{"formula": "iron monoselenide", "sg": "P4/nmm", "xc": "LDA", "remark": "doubtful", "density of states N(E) averaged over approximately EF ± 0.2 eV [states/eV per atom]": 0.755, "⟨vF⟩ [10⁵ m/s]": 2.546}
{"formula": "TiSnSe4", "sg": "P3m1", "case": "neutral Sn self-interstitial, 24-atom simulation cell, with respect to the elemental phases", "xc": "r²SCAN+rVV10", "remark": "doubtful: it includes the strain energy of another functional's geometry", "formation energy [eV]": 0.98}
{"formula": "(11-20)-oriented MgZnO2 surface", "sg": "P3m1", "case": "9.9-Å-thick slab", "xc": "PW91", "VBM depth below vacuum [eV]": 5.75}
{"formula": "BiSb3Se2Te4", "case": "sheet", "xc": "PBE", "length of lattice vector a [angstrom]": 4.247, "b lattice parameter [angstrom]": 7.369, "thickness d from the bottommost to the topmost atom [angstrom]": 7.162}